BN [F-43m], antiphase boundary on (110), after sliding sideways from the ideal structure, under 2% tensile biaxial strain in the plane, repeated every 30 Å by TASK on r2SCAN geometries (remark: not checked against measurements) => calculated decrease in band gap 1.445 eV, valence-band offset relative to the perfect crystal (positive when the edge is higher) 1.362 eV, CBM shift relative to the perfect crystal -0.083 eV
CdS (cadmium sulfide) [P63mc], extrinsic stacking fault on (0001), repeated every 51 Å by HSE06 on r2SCAN geometries => calculated decrease in band gap 0.038 eV, valence-band offset relative to the perfect crystal (positive when the edge is higher) 0.013 eV, CBM shift relative to the perfect crystal -0.024 eV, calculated bandgap of the fault-free crystal 2.194 eV
GaN (gallium nitride) [F-43m], intrinsic stacking fault on (111), repeated every 44 Å by r2SCAN meta-GGA (remark: not checked against measurements; a shift away from the gap comes only from the repetition) => calculated decrease in band gap 0.014 eV, valence-band offset relative to the perfect crystal (positive when the edge is higher) 0.028 eV, CBM shift relative to the perfect crystal 0.014 eV
InN [P63mc], I2 stacking fault on (0001), under 2% compressive biaxial strain in the plane, repeated every 52 Å by HSE06 on r2SCAN geometries (remark: not checked against measurements) => calculated decrease in band gap 0.051 eV, valence-band offset relative to the perfect crystal (positive when the edge is higher) 0.027 eV, CBM shift relative to the perfect crystal -0.023 eV, calculated bandgap of the fault-free crystal 0.671 eV
ZnO (zinc oxide) [P63mc], I2 stacking fault on (0001), under 2% tensile biaxial strain in the plane, repeated every 51 Å by TASK on r2SCAN geometries (remark: not checked against measurements) => calculated decrease in band gap 0.148 eV, valence-band offset relative to the perfect crystal (positive when the edge is higher) 0.085 eV, CBM shift relative to the perfect crystal -0.063 eV
CdSe (cadmium selenide) [P63mc], inversion domain boundary of the type IDB* on (10-10), after sliding sideways from the ideal structure, repeated every 30 Å by TASK on r2SCAN geometries (remark: not checked against measurements; a shift away from the gap comes only from the repetition) => calculated decrease in band gap -0.012 eV, valence-band offset relative to the perfect crystal (positive when the edge is higher) 0.009 eV, CBM shift relative to the perfect crystal 0.021 eV
AlN (aluminum nitride) [P63mc], I1 stacking fault on (0001), under 3% compressive strain along the plane's normal, counting the work against that constant stress, repeated every 51 Å by TASK on r2SCAN geometries (remark: not checked against measurements) => calculated decrease in band gap 0.348 eV, valence-band offset relative to the perfect crystal (positive when the edge is higher) 0.038 eV, CBM shift relative to the perfect crystal -0.309 eV
GaAs (gallium arsenide) [F-43m], intrinsic stacking fault on (111), under 3% tensile strain along the plane's normal, counting the work against that constant stress, repeated every 47 Å by HSE06 on r2SCAN geometries (remark: not checked against measurements; a shift away from the gap comes only from the repetition) => calculated decrease in band gap 0.012 eV, valence-band offset relative to the perfect crystal (positive when the edge is higher) 0.020 eV, CBM shift relative to the perfect crystal 0.007 eV
AlSb (aluminum antimonide) [F-43m], antiphase boundary on (110), after sliding sideways from the ideal structure, under 2% compressive biaxial strain in the plane, repeated every 31 Å by r2SCAN meta-GGA (remark: not checked against measurements) => calculated decrease in band gap 0.166 eV, valence-band offset relative to the perfect crystal (positive when the edge is higher) 0.100 eV, CBM shift relative to the perfect crystal -0.065 eV
CdTe (cadmium telluride) [F-43m], coherent twin boundary on (111), a rotation twin, under 3% compressive strain along the plane's normal, counting the work against that constant stress, repeated every 36 Å by r2SCAN meta-GGA (remark: not checked against measurements; a shift away from the gap comes only from the repetition) => calculated decrease in band gap -0.013 eV, valence-band offset relative to the perfect crystal (positive when the edge is higher) -0.005 eV, CBM shift relative to the perfect crystal 0.007 eV
ZnTe [F-43m], intrinsic stacking fault on (111), under 3% compressive strain along the plane's normal, counting the work against that constant stress, repeated every 48 Å by TASK on r2SCAN geometries (remark: not checked against measurements; a shift away from the gap comes only from the repetition) => calculated decrease in band gap 0.091 eV, valence-band offset relative to the perfect crystal (positive when the edge is higher) -0.010 eV, CBM shift relative to the perfect crystal -0.100 eV
InAs (indium arsenide) [F-43m], twin lamella three spacings thick on (111), both faces together, repeated every 53 Å by HSE06 on r2SCAN geometries (remark: not checked against measurements; the cell has little or no gap; a shift away from the gap comes only from the repetition) => calculated decrease in band gap -0.012 eV, valence-band offset relative to the perfect crystal (positive when the edge is higher) -0.001 eV, CBM shift relative to the perfect crystal 0.011 eV
ZnS (zinc sulfide) [F-43m], coherent twin boundary on (111), a rotation twin, under 2% tensile biaxial strain in the plane, repeated every 34 Å by TASK on r2SCAN geometries (remark: not checked against measurements; a shift away from the gap comes only from the repetition) => calculated decrease in band gap -0.018 eV, valence-band offset relative to the perfect crystal (positive when the edge is higher) -0.005 eV, CBM shift relative to the perfect crystal 0.012 eV
GaP (gallium phosphide) [F-43m], coherent twin boundary on (111), a rotation twin, under 3% compressive strain along the plane's normal, counting the work against that constant stress, repeated every 34 Å by HSE06 on r2SCAN geometries (remark: not checked against measurements; a shift away from the gap comes only from the repetition) => calculated decrease in band gap -0.005 eV, valence-band offset relative to the perfect crystal (positive when the edge is higher) -0.007 eV, CBM shift relative to the perfect crystal -0.002 eV
BeO (beryllium oxide) [P63mc], inclusion of four cubically stacked layers on (0001), both faces together, repeated every 52 Å by HSE06 on r2SCAN geometries (remark: not checked against measurements) => calculated decrease in band gap 0.650 eV, valence-band offset relative to the perfect crystal (positive when the edge is higher) 0.098 eV, CBM shift relative to the perfect crystal -0.553 eV, calculated bandgap of the fault-free crystal 9.564 eV
InSb [F-43m], antiphase boundary on (110), after sliding sideways from the ideal structure, repeated every 30 Å by TASK on r2SCAN geometries (remark: not checked against measurements) => calculated decrease in band gap 0.283 eV, valence-band offset relative to the perfect crystal (positive when the edge is higher) 0.266 eV, CBM shift relative to the perfect crystal -0.016 eV
BAs (boron arsenide) [F-43m], intrinsic stacking fault on (111), under 2% tensile biaxial strain in the plane, repeated every 47 Å by r2SCAN meta-GGA (remark: not checked against measurements; a shift away from the gap comes only from the repetition) => calculated decrease in band gap -0.023 eV, valence-band offset relative to the perfect crystal (positive when the edge is higher) -0.015 eV, CBM shift relative to the perfect crystal 0.008 eV
SiC [F-43m], shifted antiphase boundary on (110), after sliding sideways from the ideal structure, repeated every 30 Å by HSE06 on r2SCAN geometries (remark: not checked against measurements; a shift away from the gap comes only from the repetition; not converged with the faults' spacing) => calculated decrease in band gap 0.069 eV, valence-band offset relative to the perfect crystal (positive when the edge is higher) 0.149 eV, CBM shift relative to the perfect crystal 0.080 eV
ZnSe [F-43m], antiphase boundary on (110), after sliding sideways from the ideal structure, under 2% compressive biaxial strain in the plane, repeated every 30 Å by r2SCAN meta-GGA (remark: not checked against measurements) => calculated decrease in band gap 1.086 eV, valence-band offset relative to the perfect crystal (positive when the edge is higher) 0.519 eV, CBM shift relative to the perfect crystal -0.567 eV
Ge [Fd-3m], coherent twin boundary on (111), under 3% tensile strain along the plane's normal, counting the work against that constant stress, repeated every 34 Å by HSE06 on r2SCAN geometries (remark: not checked against measurements; a shift away from the gap comes only from the repetition) => calculated decrease in band gap 0.004 eV, valence-band offset relative to the perfect crystal (positive when the edge is higher) 0.015 eV, CBM shift relative to the perfect crystal 0.010 eV
Si (silicon) [Fd-3m], inclusion of four hexagonally stacked layers on (111), both faces together, repeated every 50 Å by TASK on r2SCAN geometries (remark: not checked against measurements; a shift away from the gap comes only from the repetition) => calculated decrease in band gap 0.088 eV, valence-band offset relative to the perfect crystal (positive when the edge is higher) 0.135 eV, CBM shift relative to the perfect crystal 0.047 eV
C (carbon) [Fd-3m], twin lamella three spacings thick on (111), both faces together, repeated every 49 Å by r2SCAN meta-GGA (remark: not checked against measurements; a shift away from the gap comes only from the repetition) => calculated decrease in band gap -0.007 eV, valence-band offset relative to the perfect crystal (positive when the edge is higher) 0.033 eV, CBM shift relative to the perfect crystal 0.040 eV
PbS (lead sulfide) [Fm-3m], coherent twin boundary through the anions on (111), repeated every 31 Å by TASK on r2SCAN geometries (remark: not checked against measurements) => calculated decrease in band gap 0.066 eV, valence-band offset relative to the perfect crystal (positive when the edge is higher) 0.030 eV, CBM shift relative to the perfect crystal -0.035 eV
InP (indium phosphide) [F-43m], coherent twin boundary on (111), a rotation twin, under 2% tensile biaxial strain in the plane, repeated every 34 Å by r2SCAN meta-GGA (remark: not checked against measurements; a shift away from the gap comes only from the repetition) => calculated decrease in band gap -0.016 eV, valence-band offset relative to the perfect crystal (positive when the edge is higher) -0.005 eV, CBM shift relative to the perfect crystal 0.011 eV